Pt2Pd4Si3 (Amm2, no. 38) was studied in SevenNet-l3i5 (machine-learned potential), where its GH equals 36.23 GPa, its VRH Young's modulus equals 102.3 GPa and its ν (Hill average) equals 0.412.

In2Ga2AlSb5 (Cm, no. 8) was studied in MACE-MPA-0 (machine-learned potential), where its GH equals 21.93 GPa, its VRH Young's modulus equals 56.69 GPa, its ν (Hill average) equals 0.293, its Vickers hardness HV from an empirical formula equals 3.311 GPa, its polycrystalline longitudinal sound velocity equals 3.798 km s⁻¹ and its polycrystalline transverse sound velocity equals 2.056 km s⁻¹.

Within MACE-MPA-0 (machine-learned potential), Pb2SnSe2Te (I4/mmm, no. 139) is found to have a GH of 19.09 GPa, a VRH Young's modulus of 49.47 GPa, a c11 of 67.75 GPa, a c12 of 41.96 GPa, a c13 of 13.29 GPa and a c33 of 90.96 GPa.

AlGa5P3As3 (Cm, no. 8) was studied in PET-MAD-S 1.6 (machine-learned potential), where its GH equals 44.04 GPa, its VRH Young's modulus equals 109.6 GPa, its highest Γ-point phonon frequency of the simulation cell equals 411.9 cm-1, its Al2PAs–Ga2PAs mixing energy (R3m endmembers as reference) equals 3.944 meV/atom, its ν (Hill average) equals 0.245 and its Vickers hardness HV from an empirical formula equals 6.650 GPa.

Within EAM (force field), NiCu6 (C2/m, no. 12) is found to have a GH of 53.36 GPa, a VRH Young's modulus of 142.7 GPa, a ν (Hill average) of 0.337, a polycrystalline longitudinal sound velocity of 4.942 km s⁻¹, a polycrystalline transverse sound velocity of 2.451 km s⁻¹ and a Debye temperature from elastic wave velocities of 360.2 K.

Sc2GeSiO7 (Cm, no. 8) was studied in MACE-MPA-0+D3(BJ) (machine-learned potential), where its GH equals 58.99 GPa, its VRH Young's modulus equals 156.2 GPa, its ν (Hill average) equals 0.324, its polycrystalline longitudinal sound velocity equals 7.757 km s⁻¹, its polycrystalline transverse sound velocity equals 3.958 km s⁻¹ and its Debye temperature from elastic wave velocities equals 574.6 K.

Ta2Mo2CN (I-4m2, no. 119) was studied in SevenNet-l3i5 (machine-learned potential), where its GH equals 81.60 GPa, its VRH Young's modulus equals 218.4 GPa, its c11 equals 477.0 GPa, its c12 equals 118.1 GPa, its c13 equals 149.2 GPa and its c33 equals 284.3 GPa.

Co2Pt3CuAl6 (Pmm2, no. 25) was studied in PET-OMat-S (machine-learned potential), where its GH equals 56.46 GPa, its VRH Young's modulus equals 152.1 GPa and its highest Γ-point phonon frequency of the simulation cell equals 353.1 cm-1.

Hf2VRe3 (P6_3/mmc, no. 194) was studied in SevenNet-l3i5 (machine-learned potential), where its GH equals 9.68 GPa, its VRH Young's modulus equals 28.64 GPa, its c11 equals 260.2 GPa, its c12 equals 224.7 GPa, its c13 equals 213.8 GPa and its c33 equals 258.3 GPa.

Within PET-MAD-S 1.6 (machine-learned potential), Zr2CSe (R-3m, no. 166) is found to have a GH of 99.33 GPa, a VRH Young's modulus of 242.4 GPa, a c11 of 266.1 GPa, a c12 of 74.25 GPa, a c13 of 79.84 GPa and a c33 of 300.9 GPa.

LaNd3Zr4O14 (R-3m) was studied in MACE-MPA-0 (machine-learned potential), where its GH equals 84.99 GPa, its VRH Young's modulus equals 217.8 GPa, its highest Γ-point phonon frequency of the simulation cell equals 718.0 cm-1, its Nd2Zr2O7–La2Zr2O7 mixing energy (Fd-3m endmembers as reference) equals 0.168 meV/atom, its ν (Hill average) equals 0.281 and its polycrystalline longitudinal sound velocity equals 6.771 km s⁻¹.

Ge5C3 (P-43m, no. 215) was studied in r2SCAN, where its GH equals 108.1 GPa, its VRH Young's modulus equals 256.9 GPa, its highest Γ-point phonon frequency of the simulation cell equals 613.0 cm-1, its ΔH_mix from the Fd-3m end members C and Ge equals 571.8 meV/atom, its ν (Hill average) equals 0.189 and its Vickers hardness HV from an empirical formula equals 16.32 GPa.

Within SevenNet-0 (machine-learned potential), InGaSb2 (P3m1, no. 156) is found to have a GH of 12.53 GPa, a VRH Young's modulus of 33.67 GPa, a c11 of 51.07 GPa, a c12 of 28.38 GPa, a c13 of 26.04 GPa and a c33 of 59.30 GPa.

Pb2Mg4I11Br (Pm, no. 6) was studied in PET-OMat-S+D3(BJ) (machine-learned potential), where its GH equals 8.50 GPa, its VRH Young's modulus equals 21.59 GPa, its highest Γ-point phonon frequency of the simulation cell equals 277.1 cm-1, its PbMg2I6–PbMg2Br6 mixing energy (R3m endmembers as reference) equals 1.519 meV/atom and its ν (Hill average) equals 0.271.

MnCoSeTe (P3m1) was studied in MACE-MPA-0 (machine-learned potential), where its GH equals 27.61 GPa, its VRH Young's modulus equals 72.29 GPa, its c11 equals 102.2 GPa, its c12 equals 48.12 GPa, its c13 equals 47.94 GPa and its c33 equals 80.03 GPa.

Within PET-OMAD-S (machine-learned potential), In2AlGa3N6 (Cm, no. 8) is found to have a GH of 80.28 GPa, a VRH Young's modulus of 206.8 GPa, a highest Γ-point phonon frequency of the simulation cell of 673.3 cm-1, an InAl2N3–InGa2N3 mixing energy (Cm endmembers as reference) of 2.427 meV/atom, a ν (Hill average) of 0.288 and a Vickers hardness HV from an empirical formula of 12.12 GPa.

Pb4SnSe3Te2 (R3m, no. 160) was studied in MACE-MPA-0 (machine-learned potential), where its GH equals 20.88 GPa, its VRH Young's modulus equals 53.62 GPa, its c11 equals 68.77 GPa, its c12 equals 24.31 GPa, its c13 equals 32.49 GPa and its c33 equals 56.19 GPa.

SbVTe4 (Pmn2_1, no. 31) was studied in PET-OMAD-S (machine-learned potential), where its GH equals 9.65 GPa and its VRH Young's modulus equals 25.73 GPa.

Y3ScCu4 (Im-3m, no. 229) was studied in PET-MAD-S 1.6 (machine-learned potential), where its GH equals 35.20 GPa, its VRH Young's modulus equals 90.93 GPa, its highest Γ-point phonon frequency of the simulation cell equals 185.3 cm-1 and its YCu–ScCu mixing energy (Pm-3m endmembers as reference) equals 19.51 meV/atom.

Within rVV10, SnGeO2 (P4mm, no. 99) is found to have a GH of 20.13 GPa, a VRH Young's modulus of 52.19 GPa, a SnO–GeO mixing energy (P4/nmm endmembers as reference) of 13.50 meV/atom and a ν (Hill average) of 0.296.

Sn7ZnO8 (Pmm2, no. 25) was studied in SevenNet-l3i5+D3(BJ) (machine-learned potential), where its GH equals 19.84 GPa, its VRH Young's modulus equals 49.74 GPa and its ν (Hill average) equals 0.253.

Within PET-OMAD-S (machine-learned potential), Sc6AlInN8 (P2, no. 3) is found to have a GH of 137.7 GPa, a VRH Young's modulus of 337.1 GPa, a highest Γ-point phonon frequency of the simulation cell of 655.8 cm-1, a Sc3InN4–Sc3AlN4 mixing energy (P2/c endmembers as reference) of 12.88 meV/atom, a ν (Hill average) of 0.224 and a polycrystalline longitudinal sound velocity of 8.853 km s⁻¹.

GaAlPSb (P3m1) was studied in PBE, where its GH equals 32.10 GPa, its VRH Young's modulus equals 80.75 GPa, its c11 equals 99.42 GPa, its c12 equals 36.66 GPa, its c13 equals 24.26 GPa and its c33 equals 132.5 GPa.

In6AsP2Sb3 (P31m, no. 157) was studied in PET-OMAD-S (machine-learned potential), where its GH equals 21.22 GPa, its VRH Young's modulus equals 55.57 GPa, its highest Γ-point phonon frequency of the simulation cell equals 297.6 cm-1, its In2PSb–In2AsSb mixing energy (P3m1 endmembers as reference) equals -1.288 meV/atom, its ν (Hill average) equals 0.309 and its Vickers hardness HV from an empirical formula equals 3.205 GPa.

Within MACE-MPA-0 (machine-learned potential), Cd4SeS3 (P-43m, no. 215) is found to have a GH of 13.85 GPa, a VRH Young's modulus of 37.91 GPa, a CdSe–CdS mixing energy (F-43m endmembers as reference) of 3.616 meV/atom, a ν (Hill average) of 0.368, a polycrystalline longitudinal sound velocity of 3.736 km s⁻¹ and a polycrystalline transverse sound velocity of 1.705 km s⁻¹.

GaBAl10N12 (P1, no. 1) was studied in PET-MAD-S 1.6+D3(BJ) (machine-learned potential), where its GH equals 132.9 GPa, its VRH Young's modulus equals 329.2 GPa, its highest Γ-point phonon frequency of the simulation cell equals 859.4 cm-1, its GaAl5N6–BAl5N6 mixing energy (Cm endmembers as reference) equals 13.31 meV/atom, its ν (Hill average) equals 0.238 and its Vickers hardness HV from an empirical formula equals 20.07 GPa.

Within PBEsol, Lu4IrCuZn2 (R-3m) is found to have a GH of 45.66 GPa, a VRH Young's modulus of 118.1 GPa, a c11 of 162.4 GPa, a c12 of 66.26 GPa, a c13 of 56.32 GPa and a c33 of 174.9 GPa.

Within PET-OMat-S (machine-learned potential), Sr6AlGaN6 (P-6, no. 174) is found to have a GH of 35.96 GPa, a VRH Young's modulus of 89.62 GPa, a highest Γ-point phonon frequency of the simulation cell of 658.6 cm-1, a Sr3GaN3–Sr3AlN3 mixing energy (P63/m endmembers as reference) of 0.105 meV/atom, a ν (Hill average) of 0.246 and a polycrystalline longitudinal sound velocity of 4.995 km s⁻¹.

Within SevenNet-0 (machine-learned potential), MgZnO2 (P3m1, no. 156) is found to have a GH of 44.04 GPa, a VRH Young's modulus of 118.1 GPa, a c11 of 187.6 GPa, a c12 of 102.7 GPa, a c13 of 88.52 GPa and a c33 of 180.5 GPa.

CrWCN (Pmm2) was studied in MACE-MPA-0 (machine-learned potential), where its GH equals 175.7 GPa, its VRH Young's modulus equals 453.2 GPa and its ν (Hill average) equals 0.289.

Within PBEsol, CsKF2 (P4/mmm) is found to have a GH of 12.92 GPa, a VRH Young's modulus of 33.63 GPa, a c11 of 44.88 GPa, a c12 of 25.35 GPa and a c13 of 14.26 GPa.

Within EAM (force field), NiCuAl (Cm) (remark: doubtful: it relaxed to a cell whose proportions differ from the given one's by over 8%) is found to have a GH of 22.94 GPa and a VRH Young's modulus of 62.05 GPa.